formula & system & method & remark & energy of reaction to the adsorbed products, desorption energy not included [eV] \\
\hline
adsorbate-free amorphous HfO2 & etch step (*Br)2(*O)2HfBr2 → the surface without it + HfBr4(g) (HfBr4 leaving; once the site has reacted with 4 HBr), 1.19 nm² supercell & ωB97M-V//r2SCAN+rVV10 & not checked against measurements; it's only for a move to another site; one patch of a glass that a learned potential made & 0.40 \\